| formula | symmetry | case | theory | remark | result |
|---|---|---|---|---|---|
| 3C-SiC | F-43m | Cr on Si's site, neutral, 2 unpaired electrons, 1e20 defects/cm³ | PBEsol (partly with r²SCAN force constants) + T-matrix and Boltzmann transport | the same calculation in r2SCAN missed its lab check; leaves out scattering by the defect's spin or reorientation; may not be converged in the phonon mesh; from a small supercell, whose images affect the defect strongly | lattice thermal conductivity κ_L at 300 K for a boundary mean free path of 20 nm 30.2 W/m·K; lattice thermal conductivity κ_L at 300 K for a boundary mean free path of 100 nm 68.8 W/m·K; lattice thermal conductivity κ_L at 300 K for a boundary mean free path of 1000 nm 130 W/m·K |
| indium gallium zinc oxide (ZnInGaO4) | R3m | indium-site boron (B(In)), ordered model, charge state 0, off-center B after relaxation, akin to a vacancy–interstitial complex, defect density 1e20 cm^-3, orientational average | HSE06 (partly with r²SCAN force constants) + T-matrix and Boltzmann transport | the same calculation in r2SCAN missed its lab check; the real, disordered material conducts heat much less well | lattice thermal conductivity κ_L at 300 K for a boundary mean free path of 20 nm 4.48 W/m·K; lattice thermal conductivity κ_L at 300 K for a boundary mean free path of 100 nm 7.01 W/m·K; lattice thermal conductivity κ_L at 300 K for a boundary mean free path of 1000 nm 11.2 W/m·K |
| wurtzite AlN | P63mc | Fe on Al's site, charge -1, 4 unpaired electrons, no free-carrier scattering, 1e20 defects/cm³, averaged over directions | r²SCAN + T-matrix and Boltzmann transport | this method missed its lab check on dopants that give free carriers; the defect's scattering is probably a little low; leaves out scattering by the defect's spin or reorientation | lattice thermal conductivity κ_L at 300 K for a boundary mean free path of 20 nm 29.0 W/m·K; lattice thermal conductivity κ_L at 300 K for a boundary mean free path of 100 nm 59.6 W/m·K; lattice thermal conductivity κ_L at 300 K for a boundary mean free path of 1000 nm 95.4 W/m·K |
| C | Fd-3m | interstitial Si, charge -1, 1 unpaired electron, no free-carrier scattering, 1e20 defects/cm³ | r²SCAN + T-matrix and Boltzmann transport | this method missed its lab check on dopants that give free carriers; leaves out scattering by the defect's spin or reorientation | lattice thermal conductivity at 300 K with defect scattering from force-constant changes only (defect mass neglected) 652 W/m·K |